First-principles data

At the r2SCAN+rVV10//rev-vdW-DF2 level, CHCHCHCHCCH(ads) → CHCHCCHCCH(ads) + H(ads) on the Ir(100) surface (remark: not checked against measurements) shows a ΔEr (each adsorbed species calculated separately) of -0.19 eV.
At the HSE06 ΔSCF on r2SCAN geometries level, an O atom (of a hydroxyl; neighbours Zn at 2.03 Å (which has 4 O), Zn at 2.11 Å (3 O), Zn at 2.16 Å (4 O); H at 0.969 Å; 0.97 Å from the defect) at interstitial H (charge -1; as a hydroxyl; nearest metals Zn at 2.4 Å, Zn at 2.4 Å, Zn at 2.7 Å, Zn at 2.8 Å and Zn at 2.9 Å) in amorphous In-Zn-O with In:Zn = 1:3 (remark: a learned potential made the glass; it may ionize in a larger cell; metals trap two of the electrons, and in HSE06 such forms are almost never as stable as charge +1; includes a lasting rearrangement of the glass; without the cell's charged background, about 0.2 eV higher per unit of positive charge) shows a ΔBE(O 1s) relative to the O mean in the defect-free film of 1.46 eV.
At the PBE0-D3(BJ)/SMD//B3LYP-D4 level, the breaking of the Si-C bond in a cluster model of SiC or SiCO, Si(OH)3-CH2Si(OH)3, through acid hydrolysis with H3O⁺ in water (3 further explicit waters, etchant at 1 mol/L, an alternative to the lowest path found, direct path with no adduct) (remark: this method missed its lab check; probably too high, as the hydronium must stay beside the bond) shows a Gibbs energy of activation at 25 °C taken as the largest increase from the reactants or any preceding minimum of 156.7 kJ/mol.
According to r2SCAN+rVV10, the reaction Ge-O + NH3 → Ge-NH2 + H-O of one molecule with one Ge-O bond in a-GeO2 (at one 1.76 Å bond picked for a low product, with the attacked Ge bonded to 4 O, and the leaving O to 2 Ge at an angle of 142° to the bond, at the transition state) (remark: a learned potential made the glass) has a Bader charge on the attacked Ge atom of 2.44 e, a Bader charge on the leaving O atom of -1.25 e, an atoms-in-molecules (AIM) net charge of the molecule's nitrogen of -1.38 e and a q_Bader(transferred H) of 0.56 e.
At the HSE06-D3(BJ)//r2SCAN+rVV10 level, the reaction O-H* + O-AlH2(NEtMe2)* → (O)2AlH(NEtMe2)* + H2 (later ligand exchange; following O-H* + AlH3(NEtMe2) → O-AlH2(NEtMe2)* + H2; the grafted Al is bonded to one O and one OH of the surface) on hydroxylated α-Al2O3(0001) surface bearing 15.3 bridging OH per nm² (1.37 nm² cell) (remark: r2SCAN+rVV10 missed its lab check on barriers) shows a reaction barrier of 0.63 eV.
According to r2SCAN on r2SCAN+rVV10 geometries, a C atom (bonded to 3 H and C; one of 2 alike) of intact adsorbed ZnEt2 on hydroxylated wurtzite ZnO(0001) with a bridging OH density of 5.6 × 10¹⁴ cm⁻² (coverage 0.92 per nm²) (remark: the slab has an unscreened polarization field; at best metastable, as a reacted form is lower; a bond of the surface opens) has a Bader charge on C in the ground state of -0.01 e, a q_Bader(C) with the core hole (hole charge included) of -1.06 e, a Bader electrons gained by the adsorbate upon core-hole creation (overestimates the charge transfer) of 0.19 and a range of initial-state C 1s core-level shifts among like atoms (max − min) of 0.30 eV.
According to RPBE//rev-vdW-DF2, the reaction Al(CH3)2Cl* → Al(CH3)Cl* + CH3* on Al/Co-terminated CoAl(110) precovered with 6.6 CH3 per nm² (0.91 nm² cell) (remark: the layer rearranges into a higher form than its reference, and a lower one may exist; an adsorbed state may be short-lived; the barrier may be too high, as the path starts above the reactants' lowest state; the saddle has no imaginary mode on a rigid slab; the reactant is unbound in this method, so this means little) has an ETS − EIS, with the adsorbed reactant as initial state of 1.04 eV.
At the GGA-PBEsol level, Ni_6/β-Si3N4(10-10), NH2 density 4.5 nm⁻², NH density 4.5 nm⁻² (lowest form found, unreacted with the surface) (remark: the same calculation in r2SCAN+rVV10 missed its lab check; may include a change of the surface itself; an atom lies within the surface) shows an energy gain per atom on clustering of isolated adatoms (positive if clustering is favourable) of 0.99 eV.
According to G0W0@ωB97X-D3(BJ)//ωB97X-D3(BJ), gaseous Sc(NH2)(OEt)2 (name: amidodiethoxoscandium) (remark: not checked against measurements) has a binding energy of the occupied level numbered 7 from the HOMO, degenerate sets counted once of 14.1 eV, a binding energy of the occupied level numbered 8 from the HOMO, degenerate sets counted once of 15.2 eV, a binding energy of the occupied level numbered 9 from the HOMO, degenerate sets counted once of 15.3 eV, a binding energy of the occupied level numbered 10 from the HOMO, degenerate sets counted once of 15.6 eV, a binding energy of the occupied level numbered 11 from the HOMO, degenerate sets counted once of 15.8 eV and a binding energy of the occupied level numbered 12 from the HOMO, degenerate sets counted once of 19.9 eV.
At the binary-encounter-Bethe (BEB) theory on G0W0 levels//ωB97X-D3(BJ) level, gaseous V(SMe)4 (name: tetrakis(methanethiolato)vanadium) (remark: not checked against measurements) shows a Maxwellian electron-impact ionization rate coefficient at Te = 2 eV of 1.6e-15 m³/s, a Maxwellian electron-impact ionization rate coefficient at Te = 3 eV of 1.1e-14 m³/s, a Maxwellian electron-impact ionization rate coefficient at Te = 5 eV of 5.9e-14 m³/s and a Maxwellian electron-impact ionization rate coefficient at Te = 10 eV of 2.7e-13 m³/s.
At the r2SCAN+SOC level, orthorhombic MoCo2B4 in Immm, orthorhombic (remark: not checked against measurements) shows a Fermi surface area (both spin channels included) of 20.8 Å⁻², a ⟨vF⟩ of 4.63 ×10⁵ m/s and a N(EF) of 0.254 states/(eV atom).
According to HSE, a Si interstitial in rhombohedral Sb2Te3 in R-3m, rhombohedral (with the pure elements as reservoirs) (remark: an unsure finite-size correction; a lower state may be missing; not checked against measurements) has an energy of formation for net charge +4 with the electron chemical potential at the VBM of 1.00 eV.
According to ωB97X-D3(BJ), the transition state of the gas-phase silylation NbH3Cp2 + SiH4 → NbH2(SiH3)Cp2 + H2 (singlet path) has an imaginary frequency ν‡ (absolute value) of 1306 cm⁻¹, a length of the extra hydrogen-silicon bond connecting the two reaction partners of 1.64 angstrom, a Mayer bond order of the extra hydrogen–silicon bond connecting the two reactant fragments of 0.45 and a net charge of the first reactant fragment from Hirshfeld population analysis of 0.30 e.
At the r2SCAN with HSE06 band edges level, Ru on Al's site in Al8SbAs7 in F-43m (an ordered alloy, on the 16e site with 3 As + 1 Sb neighbours at a mean 2.49 Å) (remark: such peaks were too low in GaN) shows a peak photon energy emitted if hole capture by the 0 charge state is radiative of 0.73 eV.
At the r²SCAN level, an O vacancy capturing one H in amorphous In-Y-O (In:Y = 5:1) (charge -1, with H bonded to In at 1.88 Å, In at 1.93 Å, and 2.35 Å from the nearest O) (remark: a learned potential made the glass; this method's wavenumbers just missed their lab check) shows a top harmonic frequency among the H vibrations of 1246 cm⁻¹ and a Bader charge on H of -0.45 e.
According to transition-state theory with Eckart tunneling on PW6B95-D3(BJ)//ωB97X-D3(BJ), the reaction of GaH2(C2H5) with H2 to form GaH3 and C2H6 in the gas phase (remark: the same calculation in ωB97M-V missed its lab check on rates) has a common logarithm of the high-pressure limiting rate coefficient in cm³ molecule⁻¹ s⁻¹ at 100 °C of -29.1, a common logarithm of the high-pressure limiting rate coefficient in cm³ molecule⁻¹ s⁻¹ at 200 °C of -25.7, a common logarithm of the high-pressure limiting rate coefficient in cm³ molecule⁻¹ s⁻¹ at 300 °C of -23.4 and a common logarithm of the high-pressure limiting rate coefficient in cm³ molecule⁻¹ s⁻¹ at 400 °C of -21.7.
At the r²SCAN level, the complex formed by Al at the Y position and N at the O position in cubic Y2O3 in Ia-3, cubic (charge +4, C1 symmetry, local vibrational mode: the 6th highest of 6) shows a fraction of the mode's kinetic energy on one O atom 1.38 Å from the defect N atom of 0.45, a fraction of the mode's kinetic energy on one O atom 1.33 Å from the defect N atom of 0.35, a fractional contribution of the defect's nitrogen atom to the kinetic energy of the mode of 0.11 and a fractional contribution of the defect's aluminum atom to the kinetic energy of the mode of 0.02.
According to LAK on r2SCAN geometries, an O atom (bonded to 1 In and 2 Ga at 1.83 to 2.10 Å) in amorphous In-Ga-O with In:Ga = 1:5 (defect-free, quenched sample 4) (remark: such values missed their lab check; a learned potential made the glass) has a ¹⁷O quadrupolar coupling constant C_Q of 5.32 MHz.
At the HSE06 (partly with r2SCAN force constants) + T-matrix and Boltzmann transport level, vanadium at the C position in 3C-SiC in F-43m, cubic (charge +1, 2 unpaired electrons, V relaxed off the site, like an interstitial beside a vacancy, no free-carrier scattering, 1e20 defects/cm³) (remark: the same calculation in r2SCAN missed its lab check on dopants that give free carriers; the defect's scattering is probably a little low; leaves out scattering by the defect's spin or reorientation; may not be converged in the phonon mesh) shows a lattice thermal conductivity (LTC) at T = 200 K of 206 W/m·K, a lattice thermal conductivity (LTC) at T = 400 K of 132 W/m·K and a lattice thermal conductivity (LTC) at T = 600 K of 101 W/m·K.
At the RPBE//rev-vdW-DF2 level, HI* dissociation into H* and I* on O-precovered, Si-terminated tetragonal WSi2(112) (14.5 O/nm²) (1.24 nm² cell) (remark: not checked against measurements; the surface itself rearranges; the layer rearranges into a lower form than its reference; the layer has a lower arrangement that the search missed; may include a further rebuilding of the surface) shows a ΔEr (each adsorbed species calculated separately) of -0.66 eV.
At the harmonic transition-state theory on r2SCAN+rVV10//rev-vdW-DF2 level, the reaction Ru(CH2CHCHCH2)(PhEt)* + O* → Ru(CH2CHCHCH)(PhEt)* + OH* on Ru(0001) precovered with 5.0 O per nm² (1.59 nm² cell, PhEt: ethylbenzene) (remark: the same calculation in rev-vdW-DF2 missed its lab check on clean surfaces' barriers; a pose with a barely broken bond is lower; an adsorbed state may be short-lived; may be too fast, as any rise to the separated fragments isn't counted) shows a base-10 logarithm of the per-site forward rate constant in s⁻¹ at 200 °C and unit coverages of -3.1, a base-10 logarithm of the per-site forward rate constant in s⁻¹ at 300 °C and unit coverages of -0.2 and a base-10 logarithm of the per-site forward rate constant in s⁻¹ at 400 °C and unit coverages of 1.8.
According to G0W0@ωB97X-D3(BJ)//ωB97X-D3(BJ), gaseous WCl5(thf) (name: pentachloro(tetrahydrofuran)tungsten) (remark: not checked against measurements) has a binding energy of the occupied level numbered 1 from the HOMO, degenerate sets counted once of 8.2 eV, a binding energy of the occupied level numbered 2 from the HOMO, degenerate sets counted once of 10.5 eV, a binding energy of the occupied level numbered 3 from the HOMO, degenerate sets counted once of 10.9 eV, a binding energy of the occupied level numbered 4 from the HOMO, degenerate sets counted once of 11.2 eV, a binding energy of the occupied level numbered 5 from the HOMO, degenerate sets counted once of 11.5 eV and a binding energy of the occupied level numbered 6 from the HOMO, degenerate sets counted once of 11.6 eV.
According to harmonic transition-state theory on rev-vdW-DF2, the reaction Ti(N(CH3)2)3(Cp)* + H* → Ti(N(CH3)2)3* + CpH* on Si-terminated TiSi(210) (axes b < c < a) (remark: this method missed its lab check on barriers; the path may rise further; a lower path, on which other bonds change too, may exist; an H atom lies under the surface at this top, so a lower path may exist; only an estimate, as no saddle converged) has a base-10 logarithm of the per-site forward rate constant in s⁻¹ at 200 °C and unit coverages of 4.7, a base-10 logarithm of the per-site forward rate constant in s⁻¹ at 300 °C and unit coverages of 6.4, a base-10 logarithm of the per-site forward rate constant in s⁻¹ at 400 °C and unit coverages of 7.6 and a log10 of the reverse rate coefficient in s⁻¹ per surface site at 300 °C, for unit coverages of the reacting species of 0.3.
At the r2SCAN+rVV10 level, layered hexagonal (held flat) AlN with Sr on 12.5% of the cation sites and Zr on 12.5% of the cation sites (stress-free, one quasi-random Al36Sr6Zr6N48 cell) (remark: not checked against measurements) shows an energy relative to the wurtzite phase of 208.1 meV per formula unit.